Calculated properties

At the optB88-vdW//rev-vdW-DF2 level, the reaction SiI3* → SiI2* + I* on Si-terminated hexagonal MoSi2(10-11) (remark: the same calculation in rev-vdW-DF2 missed its lab check; the surface itself rearranges; an adsorbate has partly split; further bonds break past the saddle) shows a forward activation barrier from the adsorbed reactant of 0.06 eV. According to optB88-vdW//rev-vdW-DF2, the reaction SiH3CH3* → CH3* + SiH3* on Si-terminated CoSi2(111) precovered with 6.3 CH2CHCH2 per nm² (1.12 nm² cell) (remark: the same calculation in rev-vdW-DF2 missed its lab check on clean surfaces' barriers; the surface itself rearranges; the barrier may be too high, as the path starts above the reactants' lowest state; a structure isn't fully relaxed; the layer rearranges into a higher form than its reference, and a lower one may exist; the search may have missed a lower arrangement of the layer; the barrier may be too low, as DFT didn't follow the whole path) has a forward activation barrier from the adsorbed reactant of 3.31 eV. At the rev-vdW-DF2 level, the elementary step CH3OH* → CH2OH* + H* on EtCp-covered Ir(211) (1.6 EtCp nm⁻²) (surface cell area 1.82 nm²) (remark: this method missed its lab check on clean surfaces' barriers; the barrier may be too high, as the path starts above the reactants' lowest state) shows a forward activation barrier from the adsorbed reactant of 0.50 eV and a reverse barrier height, E_b,rev, from products at infinite separation on the surface of 1.21 eV. According to rev-vdW-DF2, the reaction WOF4* → WOF3* + F* on Si-terminated tetragonal WSi2(112) precovered with 5.6 I per nm² (1.24 nm² cell) (remark: this method missed its lab check on clean surfaces' barriers; the surface itself rearranges; the layer has a lower arrangement that the search missed; the layer rearranges into a higher form than its reference, and a lower one may exist; may include a further rebuilding of the surface) has a forward activation barrier from the adsorbed reactant of 1.09 eV.